{"compound": "HCOOH(a) → HCOO(a) + H(a) on Ru(0001) precovered with 1.3 2,4-dimethylpentadienyl/nm²", "system": "1.59 nm² cell, dmpd: 2,4-dimethylpentadienyl", "method": "rev-vdW-DF2", "remark": "this method missed its lab check on clean surfaces' barriers; any barrier to entering the layer is left out", "Ea,app (from the gas-phase reactant) [eV]": -0.64}
{"compound": "CH3OH* → CH3O* + H* on EtCp-precovered Ir(111) (1.9 EtCp/nm²)", "system": "1.61 nm² cell", "method": "optB88-vdW//rev-vdW-DF2", "remark": "the same calculation in rev-vdW-DF2 missed its lab check on clean surfaces' barriers; any barrier to entering the layer is left out", "Ea,app (from the gas-phase reactant) [eV]": 0.02}
{"compound": "the reaction Mo((CH3)3CN)2Cl2* → Mo(CH3C(CH2)(CH3)N)((CH3)3CN)Cl2* + H* on Mo(110) precovered with 14.3 Al per nm²", "system": "1.75 nm² cell", "method": "rev-vdW-DF2", "remark": "this method missed its lab check on clean surfaces' barriers", "Ea,app (from the gas-phase reactant) [eV]": -1.61}
{"compound": "the reaction Cu(P(CH3)3)(Cp)* → Cu(cyclo[CCHCHCHCH])(P(CH3)3)* + H* on Al-terminated θ-CuAl2(001) precovered with 2.7 CH3CH(CH2)CH3 per nm²", "system": "1.83 nm² cell", "method": "r2SCAN+rVV10//rev-vdW-DF2", "remark": "the same calculation in rev-vdW-DF2 missed its lab check on clean surfaces' barriers; the barrier may be far too high, as the path may not begin at the reactant's lowest pose; the surface itself rearranges; the search may have missed a lower arrangement of the layer", "Ea,app (from the gas-phase reactant) [eV]": -1.24, "transition-state energy relative to that on the clean surface, both referenced to the gas phase [eV]": -0.45}
{"compound": "dissociation of adsorbed Nb(CH3)3Cl2 into adsorbed Nb(CH2)(CH3)2Cl2 and adsorbed H on the Si-terminated (10-12) surface of NbSi2 precovered with 9.8 H per nm²", "system": "1.53 nm² cell", "method": "rev-vdW-DF2", "remark": "this method missed its lab check on clean surfaces' barriers; the surface itself rearranges; the layer rearranges into a higher form than its reference, and a lower one may exist", "Ea,app (from the gas-phase reactant) [eV]": -0.53, "transition-state energy relative to that on the clean surface, both referenced to the gas phase [eV]": 0.70}
{"compound": "the reaction N2H4* → 2 NH2* on Rh(111) precovered with 1.9 (EtCp) per nm²", "system": "1.57 nm² cell", "method": "RPBE//rev-vdW-DF2", "remark": "any barrier to entering the layer is left out", "Ea,app (from the gas-phase reactant) [eV]": 0.28}
{"compound": "*SiCl3CH3 → *SiCl2CH3 + *Cl on Mo5Si3(110) (Si-terminated)", "method": "RPBE//rev-vdW-DF2", "Ea,app (from the gas-phase reactant) [eV]": 1.15}
{"compound": "splitting of surface-bound SiHCl3 into adsorbed SiHCl2 and one chlorine adatom on the silicon-terminated (112) face of tetragonal MoSi2 precovered with 6.5 bromine atoms per square nanometer", "system": "1.24 nm² cell", "method": "RPBE//rev-vdW-DF2", "remark": "the layer has a lower arrangement that the search missed; the barrier may be too high, as the path starts above the reactants' lowest state; the surface itself rearranges; counts from the reactant's rearranged layer; the top may be too high, as its layer is in a higher form than the reactant's", "Ea,app (from the gas-phase reactant) [eV]": 3.80}
{"compound": "formation of AlI2* and I* from AlI3* on the Al/Ni-terminated NiAl(110) slab with CO preadsorbed at a surface density of 8.5 nm⁻²", "system": "0.94 nm² cell", "method": "r2SCAN+rVV10//rev-vdW-DF2", "remark": "the same calculation in rev-vdW-DF2 missed its lab check on clean surfaces' barriers; any barrier to entering the layer is left out", "Ea,app (from the gas-phase reactant) [eV]": 0.10}
{"compound": "reaction SiH3N(CH3)2* → SiH2N(CH3)2* + H* on Ru/Si-terminated CsCl-type RuSi(110) precovered with 14.4 Si per nm²", "system": "0.97 nm² cell", "method": "RPBE//rev-vdW-DF2", "remark": "the surface itself rearranges", "Ea,app (from the gas-phase reactant) [eV]": 1.02}
{"compound": "reaction Co(tmeda)Cl2* → Co(CH3N(CH2)CH2CH2N(CH3)CH3)Cl2* + H* on Si-terminated CoSi2(111) precovered with 16.1 Si per nm²", "system": "1.49 nm² cell, tmeda: tetramethylethylenediamine", "method": "rev-vdW-DF2", "remark": "this method missed its lab check on clean surfaces' barriers; only an estimate, as no saddle converged; a reactant or product has no intact minimum", "Ea,app (from the gas-phase reactant) [eV]": 0.08}
{"compound": "reaction Si3H8* → SiH3SiH2SiH2* + H* on Si-terminated IrSi(011) (axes b < a < c) precovered with 2.5 CH2CHCH2 per nm²", "system": "1.57 nm² cell", "method": "r2SCAN+rVV10//rev-vdW-DF2", "remark": "the same calculation in rev-vdW-DF2 missed its lab check on clean surfaces' barriers; the saddle has no imaginary mode on a rigid slab; the layer rearranges into a higher form than its reference, and a lower one may exist; any barrier to entering the layer is left out; the saddle is mainly another motion than the bond's breaking", "Ea,app (from the gas-phase reactant) [eV]": 0.21}
{"compound": "reaction Ni(EtCp)2* → Ni(EtCp)* + (EtCp)* on Ni/Si-terminated NiSi(111) precovered with 2.6 N(CH3)2 per nm²", "system": "1.54 nm² cell", "method": "r2SCAN+rVV10//rev-vdW-DF2", "remark": "the same calculation in rev-vdW-DF2 missed its lab check on clean surfaces' barriers; a lower path may have been missed; any barrier to entering the layer is left out; only an estimate, as no saddle converged", "Ea,app (from the gas-phase reactant) [eV]": -0.19}
{"compound": "SiH3CH3* → SiH2CH3* + H* on Si-terminated PtSi(011) (b < a < c) with 5.1 F nm⁻² preadsorbed", "system": "1.58 nm² cell", "method": "optB88-vdW//rev-vdW-DF2", "remark": "the same calculation in rev-vdW-DF2 missed its lab check on clean surfaces' barriers; any barrier to entering the layer is left out", "Ea,app (from the gas-phase reactant) [eV]": -0.04}
{"compound": "reaction AlH3(N(CH3)3)* → AlH3* + N(CH3)3* on Al/Sc-terminated Al3Sc(111) precovered with 2.5 acac per nm²", "system": "2.03 nm² cell, acac: acetylacetonate", "method": "RPBE//rev-vdW-DF2", "remark": "the barrier may be too high, as the path starts above the reactants' lowest state", "Ea,app (from the gas-phase reactant) [eV]": 1.10}
{"compound": "reaction Co(Me-amd)2* → Co(CH3NC(CH3)NCH2)(Me-amd)* + H* on Co/Si-terminated CoSi(100) precovered with 3.8 I per nm²", "system": "1.56 nm² cell, Me-amd: N,N'-dimethylacetamidinate", "method": "optB88-vdW//rev-vdW-DF2", "remark": "the same calculation in rev-vdW-DF2 missed its lab check on clean surfaces' barriers; the barrier may be far too high, as the path may not begin at the reactant's lowest pose; the search may have missed a lower arrangement of the layer; any barrier to entering the layer is left out", "Ea,app (from the gas-phase reactant) [eV]": -2.73}